1. (01-120) Sc5Hf5C2N8 surface [#166]: the study of adsorption in HSE06+D4 (starting from r2SCAN's structures) ΔE_H* (HSE06+D4) -0.37 eV